Simulation summary

We ran DFT-r2SCAN on double perovskite Eu$_2$HoTaO$_6$ and found that its Pugh ratio (K/G) is 2.02, its speed of longitudinal sound waves is 5.38 km s⁻¹, its S-wave velocity V$_S$ is 2.94 km s⁻¹, its mean acoustic wave velocity is 3.28 km s⁻¹, its T$_D$ is 407 K and its lower limit of lattice thermal conductivity is 1.1 W/m·K.
We ran DFT-r2SCAN on ErPd2Si2 (#139) and found that its D(E$_F$) is 0.42 per eV per atom.
We ran DFT-r2SCAN on Nb$_3$AsS$_3$ (P6$_3$/m) and found that its real relative permittivity (n² − k²) at 633 nm is 8.8 and its imaginary part of the dielectric function at 633 nm is 14.
When BaSr$_6$Ca$_6$ (P6/mmm) is calculated with DFT-r2SCAN, the enthalpy of formation is 0.06 eV per atom.
We ran DFT-r2SCAN on CaPt5P (P4/mmm) and found that its C11 is 271 GPa, its C12 is 191 GPa, its C13 is 120 GPa, its C33 is 294 GPa, its C44 is 40.6 GPa and its C66 is 130 GPa.
We ran DFT-r2SCAN on Pd$_5$Au$_4$Zn (P4/mmm) and found that its Bader partial charge averaged over Pd sites is -0.03 e, its Bader partial charge averaged over Au sites is -0.09 e and its Bader partial charge averaged over Zn sites is 0.52 e.
When SnNb4Se8 (C2/m) is calculated with r²SCAN+rVV10, the mean interband ε″ (800–2500 nm) is 5.2.
When TlBe$_2$CrF$_8$ (R$\bar{3}$) is calculated with r²SCAN+U, the minimum Be–F interatomic distance is 1.49 Å, the minimum Cr–F interatomic distance is 1.91 Å and the minimum Tl–F interatomic distance is 2.89 Å.
We ran DFT-r2SCAN on Sc$_2$Ir$_5$Ge (Pbam) and found that its L* value is 78, its CIELAB a* (+ red, − green) is 0.00, its CIELAB b* is -4 and its chroma C* is 4.
When Zr$_3$Al$_2$O (P4$_1$32) is calculated with DFT-r2SCAN, the absorption cross section per unit volume of a small sphere in water from 400 to 700 nm is 13 μm²/μm³ and the absorption cross section per unit volume of a small sphere in water from 700 to 1350 nm is 4.9 μm²/μm³.
We ran r²SCAN+rVV10 on Ru$_2$OBr$_8$ (C2/m) and found that its electron mass 5° off the a-axis is 1.6 mₑ and its electron effective mass at 5° from c* is 12 mₑ.
We ran r²SCAN+rVV10 on RbRaAsS$_4$ (P2$_1$/m) and found that its Rb 4p orbital occupancy per atom is 6.0, its rubidium 4p band centre (filled states only, valence band top at zero) is -9.96 eV, its As 4s orbital occupancy per atom is 1.4, its arsenic 4s band centre (filled states only, valence band top at zero) is -12.78 eV, its As 4p orbital occupancy per atom is 2.8 and its S 3p orbital occupancy per atom is 4.8.
We ran DFT-r2SCAN on V$_3$Cr$_2$Mn (P4/mmm) and found that its unscreened free-carrier plasma energy ħω_p is 5.17 eV, its smallest principal Drude plasma energy ħω_p is 4.83 eV, its ħω of the lowest plasmon is 10.33 eV, its solar absorptance α$_s$ (opaque) is 43 %, its fraction of daylight transmitted by a 10-nm-thick film is 17 % and its hyperbolic bandwidth is 0.00 eV.
When Ti$_2$Pd$_2$In (P4$_2$/mnm) is calculated with DFT-r2SCAN, the calculated band-gap energy is 0.00 eV.
When TlZnP3O9 (Pbcm) is calculated with DFT-r2SCAN, the Bader partial charge averaged over Tl sites is 0.87 e, the Bader partial charge averaged over Zn sites is 1.49 e, the Bader partial charge averaged over P sites is 3.87 e and the Bader partial charge averaged over O sites is -1.55 e.
We ran r²SCAN+rVV10 on Ba5Sr5Bi6 (Amm2) and found that its N_5d(E$_F$) of Ba in states/(eV·Ba atom) is 0.006, its N_4d(E$_F$) of Sr in states/(eV·Sr atom) is 0.001, its N_6s(E$_F$) of Bi in states/(eV·Bi atom) is 0.00 and its N_6p(E$_F$) of Bi in states/(eV·Bi atom) is 0.002.
We ran r²SCAN+rVV10 on Sn$_2$SeCl$_2$ (R$\bar{3}$m) and found that its size of the Cl NMR quadrupolar coupling C$_Q$ is 4.28 MHz and its highest-frequency Cl NQR line is 2.14 MHz.
We ran DFT-r2SCAN on Co7Ga (Fm-3m) and found that its enthalpy of formation is 0.00 eV per atom.
We ran DFT-r2SCAN on Ti5AgGa3 (P63/mcm) and found that its ω$_p$ is 2.11 eV, its rms Fermi velocity ⟨v_F²⟩^(1/2) is 2.12 ×10⁵ m/s, its product of resistivity and mean free path is 25.4 ×10⁻¹⁶ Ω m², its minimum plasma frequency is 1.48 eV, its largest principal value of ω$_p$ is 2.99 eV and its ρλ product along the best axis is 13.0 ×10⁻¹⁶ Ω m².
When HfTaB$_3$ (Cmcm) is calculated with DFT-r2SCAN (remark: metallic, and in good metals electrons carry most of the heat), the Pugh ratio (K/G) is 1.16, the speed of longitudinal sound waves is 6.90 km s⁻¹, the S-wave velocity V$_S$ is 4.38 km s⁻¹, the mean acoustic wave velocity is 4.81 km s⁻¹, the T$_D$ is 656 K and the lower limit of lattice thermal conductivity is 1.8 W/m·K.
We ran DFT-r2SCAN on Sr$_5$Ge$_4$ (Pnma) and found that its D(E$_F$) is 0.51 per eV per atom.
When Sr$_5$Rh$_{14}$B$_{10}$ (Fmmm) is calculated with DFT-r2SCAN, the mean Bader atomic volume of strontium is 16.0 Å^3, the mean Bader atomic volume of rhodium is 16.8 Å^3 and the mean Bader atomic volume of boron is 8.4 Å^3.
When LaPt2B (P6222) is calculated with DFT-r2SCAN, the minimum Pt–B interatomic distance is 2.13 Å and the minimum La–B interatomic distance is 3.08 Å.
When AgMnOS (P4/nmm) is calculated with DFT-r2SCAN, the fractional change in magnetic moment per fractional change in volume is 0.18 and the bulk modulus of elasticity is 73.3 GPa.